DFT results

Mg monomer on Zn(0001)
functional: RPBE
remark: the same calculation in r2SCAN+rVV10 missed its lab check on metal adatoms
adsorption energy referenced to the isolated gas-phase atom (negative if bound): -0.372 eV